Relaxed structures from a DFT study of these cases:
- a regular Si-Si bond with added H and Cl near the interface of Si4O5N2 on Si(001)
- a regular Si-Si bond near the interface of Si4O5N2 on Si(001)

They can include metastable forms and reference structures, such as a clean host or a free molecule. Learned potentials proposed many of the starting structures, and made any amorphous part.

A periodic cell (ClH7N22O54Si154, charge -2), relaxed in HSE06:
238
Lattice="11.5491 0 0 0 11.5491 0 -0.5436 -0.5228 28.8671" pbc="T T T"
O 10.91 7.29 0.165
O 3.294 11.324 0.336
O 0.384 11.356 0.321
Si 10.292 11.421 0.518
Si 2.199 3.565 0.648
Si 9.299 3.838 0.586
O 5.139 6.034 0.61
Si 4.936 11.25 0.628
Si 4.566 7.543 0.674
Si 5.188 3.293 0.83
Si 9.468 7.45 1
Si 2.266 7.593 1.037
Si 1.838 11.356 1.131
Si 9.558 1.79 1.831
O 5.545 8.079 1.858
Si 1.788 5.525 2.028
Si 9.547 9.581 1.972
Si 5.475 1.461 2.134
Si 5.458 5.243 2.05
Si 1.835 1.836 2.232
Si 9.366 5.522 2.233
Si 5.522 9.67 2.3
Si 1.809 9.431 2.393
Si 7.573 1.725 3.269
Si 11.352 1.865 3.42
Si 7.379 5.611 3.425
Si 11.395 5.562 3.428
Si 7.607 9.658 3.398
Si 3.635 5.566 3.513
Si 11.329 9.461 3.527
Si 3.69 1.73 3.634
Si 3.679 9.575 3.752
Si 7.484 3.655 4.739
Si 7.486 7.615 4.711
Si 7.571 -0.058 4.826
Si 11.346 7.499 4.816
Si 11.353 11.456 4.793
Si 3.686 3.692 4.917
Si 11.37 3.71 4.862
Si 3.685 7.518 4.88
Si 3.63 -0.09 5.061
Si 9.397 7.535 6.137
Si 5.646 -0.111 6.23
Si 9.464 -0.096 6.199
Si 1.735 3.691 6.24
Si 5.628 3.683 6.216
Si 9.405 3.709 6.16
Si 1.724 7.538 6.192
Si 5.627 7.56 6.188
Si 1.655 -0.104 6.263
Si 9.408 5.634 7.542
Si 1.697 9.48 7.538
Si 9.432 9.481 7.507
Si 1.708 1.794 7.62
Si 5.607 1.786 7.597
Si 9.44 1.809 7.571
Si 1.733 5.633 7.584
Si 5.633 5.632 7.557
Si 5.602 9.487 7.551
Si 3.663 1.771 8.929
Si 7.52 1.79 8.938
Si 3.683 5.644 8.924
Si 7.522 5.632 8.947
Si 11.341 5.641 8.931
Si 3.637 9.504 8.873
Si 7.524 9.486 8.902
Si 11.343 9.492 8.902
Si 11.346 1.797 8.962
Si -0.19 -0.15 10.301
Si 3.647 -0.156 10.281
Si 7.508 -0.143 10.277
Si -0.193 3.711 10.305
Si 3.669 3.694 10.276
Si 7.511 3.7 10.296
Si -0.189 7.598 10.275
Si 3.642 7.607 10.261
Si 7.511 7.577 10.276
Si 5.573 -0.157 11.631
Si 9.422 -0.147 11.641
Si 1.749 3.685 11.649
Si 5.582 3.7 11.648
Si 9.428 3.663 11.646
Si 9.44 7.607 11.62
Si 5.566 7.652 11.612
Si 1.746 -0.157 11.677
Si 1.728 7.588 11.665
Si 9.462 5.64 12.877
Si 5.492 5.703 12.886
Si 5.573 1.746 12.999
Si 9.441 1.74 13.04
Si 1.746 1.77 13.05
Si 1.73 5.619 12.977
Si 9.395 9.513 13.027
Si 1.776 9.495 13.091
Si 5.615 9.534 13.076
Si 7.483 5.819 14.062
Si -0.221 5.533 14.294
Si -0.232 9.512 14.347
Si -0.188 1.698 14.424
Si 7.486 1.723 14.373
Si 3.69 1.817 14.409
Si 3.635 5.73 14.359
Si 3.728 9.535 14.49
Si 7.535 9.587 14.509
Si 7.326 3.871 15.264
Si -0.223 7.51 15.521
Si 3.636 3.793 15.705
Si 7.372 7.54 15.659
Si -0.088 -0.226 15.842
Si 3.663 -0.062 15.84
Si 11.242 3.622 15.754
Si 3.691 7.594 15.849
Si 7.621 -0.032 16.034
Si 9.066 3.873 16.722
Si 5.622 4.436 16.783
Si 9.392 7.112 16.76
H 1.744 1.817 16.941
Si 1.624 7.233 16.893
Si 1.711 3.306 16.966
Si 1.811 10.723 17.027
H 1.551 5.75 17.078
Si 5.562 6.742 17.107
Si 5.556 -0.047 17.283
Si 9.715 -0.042 17.45
N 9.318 5.433 17.401
O 8.339 2.73 17.729
O 5.363 10.116 18.204
O 6.1 3.912 18.297
O 1.265 7.884 18.347
N 5.668 1.333 18.413
O 6.593 7.016 18.382
N 9.739 7.648 18.401
O 9.482 10.244 18.45
O 10.234 1.11 18.535
Si 6.939 2.564 18.559
O 1.881 3.672 18.557
Cl 3.961 5.986 18.662
Si 9.736 6.026 18.928
Si 1.843 -0.091 19.273
Si 9.403 8.954 19.417
O 11.155 5.483 19.474
Si 4.423 9.975 19.545
N 3.566 -0.071 19.59
O 3.408 8.725 19.638
Si 4.545 1.336 19.763
Si 1.815 8.399 19.753
N 1.051 1.457 19.919
Si 7.21 7.076 19.857
Si 10.884 1.308 20.019
Si 1.907 3.015 20.032
O 7.453 2.288 20.065
N 8.539 5.936 20.135
N 7.835 8.684 20.057
N 1.218 10.013 20.152
N 3.477 2.521 20.572
Si 0.483 5.716 20.814
O 1.377 7.12 20.763
O 10.389 9.043 20.758
O 5.426 9.748 20.804
O 7.583 -0.301 20.861
O 10.599 0.006 20.928
O 10.178 2.493 20.897
H 6.159 6.837 20.855
O 1.329 4.287 20.981
Si 7.019 9.751 21.079
Si 7.064 1.196 21.212
Si -0.099 10.215 21.198
N 5.387 1.191 21.317
Si 9.051 5.65 21.726
Si 3.891 1.604 22.044
N 10.777 5.877 22.045
H 2.944 0.488 22.089
Si 9.276 2.668 22.247
O 8.675 4.161 22.236
O 7.993 1.687 22.444
O 8.108 6.67 22.581
O 7.286 9.258 22.623
O 0.47 10.397 22.73
Si 7.224 7.799 23.306
O 5.638 7.402 23.379
O 3.962 2.037 23.629
O 10.177 2.409 23.564
H 1.379 4.878 23.694
Si 10.97 6.168 23.72
O 10.798 7.75 24.094
Si 0.995 10.902 24.187
H 7.084 4.39 24.338
N 0.862 5.465 24.332
O 2.504 -0.054 24.378
O 3.228 8.073 24.358
O 9.668 5.543 24.483
O 0.063 0.56 24.714
Si 4.711 7.501 24.695
Si 3.587 1.048 24.894
N 7.824 7.746 24.921
Si 10.473 1.666 24.955
N 0.885 9.485 25.15
N 7.125 4.95 25.177
Si 8.393 6.096 25.311
O 4.905 0.263 25.426
O 4.615 6.021 25.39
Si 10.913 8.756 25.358
O 9.787 9.906 25.472
O 9.195 0.914 25.613
Si 2.198 8.495 25.559
N 5.375 8.613 25.831
O 10.948 2.794 26
Si 1.351 5.552 25.976
Si 7.055 8.828 26.032
N 7.265 10.55 26.038
O 3.053 1.969 26.118
Si 5.752 5.144 26.174
O 1.821 7.075 26.246
Si 8.893 11.013 26.261
O 2.484 4.479 26.408
Si 5.917 -0.087 26.655
O 10.897 7.916 26.736
O 2.963 9.371 26.668
N 5.108 3.677 26.804
N 8.875 6.168 26.941
Si 3.412 3.294 27.01
N 0.004 5.258 27.015
Si 4.455 9.095 27.183
O 6.463 1.291 27.311
Si -0.406 3.623 27.359
O 6.307 6.024 27.432
Si 10.462 6.515 27.429
O 7.449 8.381 27.55
Si 6.076 2.749 27.936
Si 7.635 6.801 27.943
N 5.092 10.535 27.89
O 9.211 11.02 27.856
O 0.722 2.84 28.199
O 4.375 7.894 28.244
O 9.901 3.615 28.361
O 7.441 3.414 28.484
H 1.207 7.31 28.548
N 3.191 2.992 28.725
